First-principles data

With LDA+SOC, we obtain for Sn4Zn4Te7Se (space group Cm) (remark: doubtful) a density of states within about 0.4 eV of the Fermi level of 0.153 states/eV per atom. Calculations on an atomically thin sheet of zirconium diselenide (ZrSe2) (space group No. 186) (4 layers thick) with TASK yield a hole mass (harmonic mean over directions) of 0.228 m_e. Calculations on Ti4TaCo5 (space group No. 123) with r2SCAN yield a net moment of 0.56 μB per atom. With HSE06, we obtain for the neutral N vacancy (V_N) in In4NP3 (space group No. 38) (32 atoms per supercell) a calculated widest gap near the Fermi level of 0.398 eV and a calculated gap between filled and empty levels of 0.000 eV. Calculations on SiGe3S4 (space group No. 5) with r²SCAN+D3(BJ) yield a mean electron mass of 0.18 electron masses. Calculations on a neutral vanadium antisite on the Ni site in VNiGa (space group No. 107) (27-atom supercell, referenced to the pure elements) with r2SCAN (remark: doubtful) yield a defect formation energy of 0.79 eV. With r2SCAN, we obtain for Y4SeS2 (10-11) (space group No. 166) (10.0 Å thick) a density of states within about 0.2 eV of the Fermi level of 0.636 states/eV per atom. With PET-MAD-S 1.6 (machine-learned potential), we obtain for CsSrSbBr6 (space group P312) a lowest optical phonon at the zone centre (negative if imaginary) of 15.56 cm⁻¹. Calculations on Si substituting for Al (site 1 of 3) in Sr2MgAu3Al4 (space group C222) (1 in 12) with r2SCAN yield a lattice constant a of 6.276 Å, a lattice constant b of 6.290 Å, a lattice constant c of 10.97 Å, a mean distance from the doped site to its 4 nearest neighbours of 2.567 Å and a change in volume per atom of -0.617 %. Calculations on Cr3Pd2 (space group No. 139) with PBEsol yield an elastic constant C33 of 283.8 GPa, an elastic constant C44 of 89.99 GPa, a Poisson's ratio (Hill average) of 0.341, a longitudinal speed of sound in a polycrystal of 5.974 km/s, a transverse speed of sound in a polycrystal of 2.933 km/s and an elastic Debye temperature of 421.1 K. With rev-vdW-DF2, we obtain for AsSb4P (space group Cm) a density of states within about 0.4 eV of the Fermi level of 0.156 states/eV per atom and an energy of mixing from AsP5 and AsSb5 in the Cm structure of 15.53 meV/atom. With PET-MAD-S 1.6 (machine-learned potential), we obtain for SrCaAg2 (110) (space group No. 123) (8.0 Å thick) a surface energy of 0.60 J/m². Calculations on KCNSe (010) (space group No. 14) (3.7 Å thick) with HSE12 yield an electron affinity of 1.33 eV. With HISS, we obtain for YbAg2Si2 (100) (space group No. 139) (4.1 Å thick) a work function of 3.98 eV. With HSE06, we obtain for HfTaCrN3 (space group No. 12) a density of states within about 0.4 eV of the Fermi level of 0.220 states/eV per atom, a spin polarisation near the Fermi level of 18.68 % and a largest spin moment on one atom of 3.128 μB. Calculations on a Ge-for-Al substitution (Ge_Al) (next to 2 Ag and 10 Al) in Ag5Al6 (space group No. 12) (site fraction 1/18) with r2SCAN yield a substitution energy of 0.56 eV. Calculations on W3S4Te2 (space group No. 8) with r2SCAN (remark: doubtful: it includes the strain energy of another functional's geometry) yield an energy of formation of -0.60 eV per atom. Calculations on a Cr-for-Nb substitution (Cr_Nb) in niobium diarsenide (NbAs2) (space group No. 12) (dopant: Cr, 10%) with HSE06 (remark: doubtful: the moment doesn't fit the electron count, so bands are partly filled on this k-mesh) yield a calculated gap between filled and empty levels of 0.000 eV, a net spin moment of the cell of 1.244 μB and a largest spin moment on one atom of 2.998 μB. With PBEsol, we obtain for a neutral interstitial He atom (He_i) in MgMnCo3O8 (space group No. 5) (26-atom supercell, referenced to the pure elements) a defect formation energy of 0.77 eV. Calculations on a film with its surfaces parallel to the (010) planes of PdZn5 (thickness ≈ 12 Å, Cd substituted for the outermost Zn) with r2SCAN yield a density of states within about 0.2 eV of the Fermi level of 0.269 states/eV per atom. With rev-vdW-DF2, we obtain for a neutral Sr antisite on the Li site (Sr_Li) in Li2SrSnSe4 (space group No. 121) (32 atoms per supercell) a calculated widest gap near the Fermi level of 1.566 eV and a calculated gap between filled and empty levels of 0.000 eV. Calculations on MnFe2PdNi2 (110) (space group No. 123) (3.7 Å thick) with r2SCAN (remark: doubtful) yield a spin polarisation near the Fermi level of -65.99 %. With r2SCAN, we obtain for YSO (110) (space group No. 64) (7.7 Å thick) an ionization potential of 4.70 eV. With PBEsol, we obtain for BeZnSiGeAs4 (space group No. 82) a transverse speed of sound in a polycrystal of 3.156 km/s and an elastic Debye temperature of 380.4 K.